Simulation summary

Task: estimate the GGA-PBEsol result for triclinic Cs$_{2}$InBiIBr$_{5}$ (P1, triclinic).
Answer: calculated electronic band gap 0.75 eV

Q: What does GGA-PBEsol give for cubic Sc$_{5}$AuS$_{8}$ (F-43m, cubic)?
A: The reciprocal of the direction-averaged inverse hole effective mass is 0.708 mₑ, the G$_{H}$ is 20.64 GPa, the VRH Young's modulus is 57.18 GPa, the elastic stiffness constant C$_{11}$ is 102.3 GPa and the elastic stiffness constant C$_{12}$ is 73.23 GPa.

Task: estimate the HSE result for orthorhombic Zn$_{3}$Ag (Cmmm, orthorhombic).
Answer: E$_{f}$ -0.01 eV per atom
Experiment gives Zn3Ag (P63/mmc) a formation enthalpy of -21.8 kJ/mol (298 K).

Q: What does HSE give for CsLi2TaS4 (I-42m)?
A: The crystal density is 3.573 g/cm3, the average nearest-neighbour interatomic distance is 2.502 Å, the lattice parameter a is 6.859 Å, the lattice parameter c is 9.008 Å and the mean separation ⟨d⟩ between lithium and its 4 closest neighbors is 2.651 Å.

Q: What does PBEsol+SOC give for triclinic LaNiO$_{4}$ (P-1, triclinic) (+2% [001] uniaxial strain, lateral dimensions fixed)?
A: The mean density of states in a window of roughly ±0.2 eV centred on E$_{F}$ is 0.524 states/eV per atom, the largest single-site spin moment (m$_{max}$) is 0.493 Bohr magnetons and the largest absolute orbital contribution to an atom's magnetic moment is 0.073 Bohr magnetons.

Task: estimate the LDA result for β-Si$_{3}$N$_{4}$ (biaxial ε$_{∥}$ = +1%, (0001) plane).
Answer: calculated electronic band gap 4.34 eV
Measurements on unstrained Si3N4 (amorphous) find a band gap of 5.0 eV (stoichiometric).

Q: What does HSE give for orthorhombic Mo$_{2}$B$_{3}$ (Imm2, orthorhombic)?
A: The calculated electronic band gap is 0.00 eV.

Task: estimate the WC result for hexagonal W$_{2}$N (P6$_{3}$/mmc, hexagonal) (biaxial ε$_{∥}$ = +1.6%, (0001) plane).
Answer: mean density of states in a window of roughly ±0.2 eV centred on E$_{F}$ 0.698 states/eV per atom, E(ε) − E(0) 13.97 meV per atom and avg. in-plane stress (+ = tension) 11.14 GPa

Task: estimate the SevenNet-0 (machine-learned potential) result for cubic ordered Mg$_{0.75}$Cd$_{0.25}$O (P-43m, cubic).
Answer: speed of sound (longitudinal, polycrystalline) 6.432 km s⁻¹, speed of sound (shear waves, polycrystal) 3.150 km s⁻¹ and Θ$_{D}$ (elastic) 443.3 K

Task: estimate the HSE result for YAlF6 (Fm-3m) (+1.5% biaxial strain in the (001) plane).
Answer: calculated lowest direct bandgap 9.391 eV, E(ε) − E(0) 5.607 meV per atom and avg. in-plane stress (+ = tension) 3.670 GPa

Q: What does rev-vdW-DF2 give for trigonal HgSn$_{2}$Se$_{2}$Te (P3m1, trigonal)?
A: The volume is 28.6 Å³ per atom.

Q: What does r²SCAN give for Ti2IrSi5 (C222) (on the lattice of Ti2IrAl5)?
A: The average nearest-neighbour interatomic distance is 2.667 Å and the ⟨d⟩ from the Si site to its 12 NNs is 2.790 Å.

Q: What does HSE give for hexagonal WVTe$_{4}$ (P-6m2, hexagonal) (remark: doubtful: it includes the strain energy of another functional's geometry)?
A: The E$_{f}$ is -0.29 eV per atom.

Task: estimate the HSE result for TiRh (P2/m).
Answer: mean density of states in a window of roughly ±0.2 eV centred on E$_{F}$ 0.569 states/eV per atom

Task: estimate the optB88-vdW result for Sc2ZnAl3 (Pmm2).
Answer: mean density of states in a window of roughly ±0.2 eV centred on E$_{F}$ 0.502 states/eV per atom

Q: What does GGA-PBEsol give for tetragonal LaCuAl$_{5}$ (P4/mmm, tetragonal)?
A: The bulk resistivity at room temperature is 20.3 μΩ-cm.

Q: What does HSE give for monoclinic SrSF$_{6}$ (C2, monoclinic)?
A: The calculated electronic band gap is 6.27 eV.

Task: estimate the PET-MAD-S 1.6 (machine-learned potential) result for cubic CuPF$_{6}$ (Fm-3m, cubic).
Answer: speed of sound (longitudinal, polycrystalline) 3.784 km s⁻¹, speed of sound (shear waves, polycrystal) 1.117 km s⁻¹ and Θ$_{D}$ (elastic) 157.2 K

Task: estimate the LDA result for tetragonal VCuPd$_{2}$ (P4/mmm, tetragonal).
Answer: volume 13.0 Å³ per atom

Q: What does r²SCAN give for CsCaP (P4/nmm) (-1% biaxial strain in the (001) plane)?
A: The lowest optical-branch frequency at the BZ center (negative for an imaginary mode) is 51.17 cm⁻¹, the average ε$_{∞}$ is 5.238, the n$_{avg}$ (long-wavelength limit, mean over directions) is 2.289 and the birefringence Δn (n$_{e}$ − n$_{o}$) is -0.038.

Task: estimate the HSE result for trigonal Co$_{2}$AgAl (P3m1, trigonal) (-1% axial strain in the [1-100] direction).
Answer: magnetic moment per atom 1.03 μB per atom

Task: estimate the LDA result for D03 Fe$_{3}$Al (biaxial ε$_{∥}$ = +2%, (001) plane) (remark: doubtful: the run may have ended in a false, metastable or unconverged electronic or spin state).
Answer: lowest optical-branch frequency at the BZ center (negative for an imaginary mode) 225.2 cm⁻¹

Task: estimate the vdW-DF3-opt1 result for orthorhombic Ti$_{3}$Ta$_{2}$NbMn$_{3}$Ru$_{3}$ (Cmm2, orthorhombic).
Answer: mean density of states in a window of roughly ±0.4 eV centred on E$_{F}$ 0.357 states/eV per atom

Task: estimate the GGA-PBEsol result for Tl4AsBi3 (P-43m).
Answer: mean density of states in a window of roughly ±0.2 eV centred on E$_{F}$ 0.236 states/eV per atom

Task: estimate the SevenNet-0 (machine-learned potential) result for monoclinic Pd$_{4}$AuSn (C2/m, monoclinic) (+1.5% axial strain in the [001] direction).
Answer: lowest optical-branch frequency at the BZ center (negative for an imaginary mode) 65.07 cm⁻¹

Task: estimate the SevenNet-l3i5+D3(BJ) (machine-learned potential) result for rhombohedral Ga$_{7}$P$_{5}$As$_{2}$ (R3m, rhombohedral) (remark: without LO-TO splitting).
Answer: ω$_{max}$(Γ) 354 cm⁻¹

Task: estimate the HSE result for monoclinic Li$_{2}$CdSiSe$_{3}$Te (Cm, monoclinic).
Answer: calculated electronic band gap 2.33 eV

Task: estimate the PET-OMat-S (machine-learned potential) result for tetragonal Rb$_{5}$AuI$_{4}$ (I4/mmm, tetragonal) (biaxial ε$_{∥}$ = +0.5%, (001) plane).
Answer: volume 51.8 Å³ per atom

Q: What does r²SCAN give for tetragonal ordered Cd$_{0.6}$Zn$_{0.4}$S (I-4m2, tetragonal)?
A: The volume is 22.9 Å³ per atom.

Task: estimate the r²SCAN result for cubic Ba$_{2}$ScBiO$_{6}$ (Fm-3m, cubic).
Answer: volume 14.7 Å³ per atom

Task: estimate the HSE result for orthorhombic ordered Mg$_{0.5}$Hg$_{0.5}$S (Pmmn, orthorhombic) (remark: doubtful).
Answer: calculated electronic band gap 0.39 eV

Task: estimate the GGA-PBEsol result for triclinic CaCl$_{4}$ (P-1, triclinic) (lattice parameters set to SrCl$_{4}$ values).
Answer: calculated electronic band gap 2.60 eV